First-principles data

In2BiSe in #166
functional: LDA
remark: without LO-TO splitting
maximum zone-center phonon frequency (no LO-TO splitting): 121 cm-1